Simulation summary

compound  symmetry  system  method  remark  result  lab value
SrRuO3  Pnma  temperature: 300  Boltzmann equation in PET-OMat, on a structure that the potential relaxed and DFT didn't  without scattering by electrons or spins  lattice thermal conductivity along b at 300 K by the Boltzmann equation in a learned potential 3.44 W/(m K); lattice thermal conductivity along c at 300 K by the Boltzmann equation in a learned potential 3.86 W/(m K)  thermal conductivity = 5.97 W/(m K) (perovskite)
orthorhombic Na3SnBi2  Fmm2  -  r2SCAN+rVV10  -  formation energy -0.33 eV per atom  -
GeSiSe4  I-4  (110) surface  r2SCAN+rVV10  -  surface energy 0.52 J/m²  -
BaLaMgTaN4  P21/c  -  r2SCAN  -  net magnetic moment 0.00 μB per atom  -
orthorhombic CaRe4SiB  Amm2  -  a learned potential, on a structure that the potential relaxed and DFT didn't  -  volume by a learned potential, on a structure that it relaxed and DFT didn't 15.45 Å³ per atom; formation energy by a learned potential, on a structure that it relaxed and DFT didn't -0.024 eV per atom; energy above rivals by a learned potential, on a structure that it relaxed and DFT didn't 236 meV per atom  -
triclinic Rb8Ge4Sb4O3S13I4  P1  -  r2SCAN+rVV10  -  density 3.73 g/cm³; energy above competing phases 57 meV/atom; cohesive energy 3.51 eV/atom  -
cubic ZrC7  P-43m  -  r2SCAN  -  formation energy 1.46 eV per atom  -
rhombohedral MnNi4Al2Si(0001)  R-3m  -  r2SCAN  -  surface energy 1.77 J/m²  -
SnSi  F-43m  -  r2SCAN  -  bulk modulus 64 GPa  -
trigonal Sc4MgB4N3  P-3m1  spin-orbit: if heavy  r2SCAN  -  resistivity at 300 K of a square wire 8 nm wide in r2SCAN, with any correction for spin-orbit coupling 45.7 μΩ cm  -
TlSe-type TlInS2  I4/mcm  -  HSE06  -  calculated band gap 1.40 eV  TlInS2 (C2/c): band gap = 2.2 eV (indirect)
tetragonal Mo7Re4RuAl2  P4/mmm  -  r2SCAN  -  net magnetic moment 0.00 μB per atom  -
tetragonal TiTaVO6  I41md  -  r2SCAN+U  -  shear modulus 104 GPa; Young's modulus 270 GPa  -
orthorhombic Ba2Zn5O7  Pmn21  -  r2SCAN  -  bulk modulus 95 GPa  -
ZnIn2Ga2As4Te  Cm  -  G0W0@r2SCAN (with r2SCAN's spin-orbit coupling added)  -  calculated least direct gap by G0W0 with spin-orbit coupling 0.85 eV; calculated excess of the least direct gap over the band gap by G0W0 with spin-orbit coupling 0.00 eV  -
cubic CaTe2  Pa-3  -  r2SCAN+rVV10  -  net magnetic moment 0.00 μB per atom  -
orthorhombic Li3MgV4Co5Ge5  Imm2  -  r2SCAN+rVV10  -  volume 12.4 Å³ per atom  -
rhombohedral Y3Cu2Al7  R-3m  -  r2SCAN  -  resistivity at 300 K of a square wire 8 nm wide in r2SCAN, with any correction for spin-orbit coupling 38.6 μΩ cm; Drude lifetime of the electrons at 300 K in r2SCAN, with any correction for spin-orbit coupling 15.4 fs; phonon-limited resistivity at 77 K by Ziman's formula in r2SCAN, with any correction for spin-orbit coupling 2.90 μΩ cm; plasma energy in r2SCAN 3.81 eV; rise of the phonon-limited resistivity with temperature at 300 K in r2SCAN, with any correction for spin-orbit coupling 0.378 % per K; ratio of the highest to the lowest resistivity by direction in r2SCAN, with any correction for spin-orbit coupling 1.26  -
monoclinic C2H4B7N7  Pm  -  r2SCAN  -  electronic permittivity by r2SCAN 3.48  -
orthorhombic NiWO(PO4)2  Pnma  -  r2SCAN+U, with HSE06's ε∞  -  static dielectric constant 8.8  -
rhombohedral V3Fe5CuGe  R3m  -  r2SCAN  -  shear modulus 37 GPa; Young's modulus 103 GPa  -
rhombohedral NaLi2NiBe2Ga4As4  R-3m  -  PBEsol  -  calculated band gap 0.00 eV  -
hexagonal Ag2V2Te3  P63/mmc  -  r2SCAN  -  bulk modulus 63 GPa  -
monoclinic Cu2AgSnP7  P21  -  Boltzmann equation in r2SCAN  -  share of the lattice thermal conductivity that is tunnelling between modes at 300 K by the Boltzmann equation in r2SCAN 7.17 %; ratio of the best direction's lattice thermal conductivity to the worst's at 300 K by the Boltzmann equation in r2SCAN 1.40; lattice thermal conductivity in its worst direction at 300 K by the Boltzmann equation in r2SCAN 1.58 W/(m K); mean width of the phonons, as a share of their frequency, at 300 K by the Boltzmann equation in r2SCAN 1.68 %; mean lattice thermal conductivity at 300 K by the Boltzmann equation in r2SCAN 1.83 W/(m K)  -